First-principles data

Calculations on L12 Rh3Ta with TM yield a density of states within about 0.2 eV of the Fermi energy of 0.505 states/eV per atom and an average Fermi velocity of 5.338 10⁵ m/s.